Simulation summary

Compound & Case & Functional & Remark & Bond length d(O-Ru) [Å] & d(O–Si_surf) [Å] & d(O–Ge_surf) [Å] & Vertical position with respect to the top non-H surface atom prior to adsorption [Å] \\
\hline
bare Si0.5Ge0.5(100), with buckled dimers (p(2×2)) & O atom (in O3Ru; bonded to Ru, and to Si and Ge of the surface; one of 2 alike) of reacted RuO4 (split into ORu (on Ge and Si), 2 × O (on Ge and Si) and O (on Si)), coverage 0.82 per nm² & r²SCAN+rVV10 & one random arrangement of the alloy; other products may be lower & 2.26 & 1.72 & 1.85 & -2.1 \\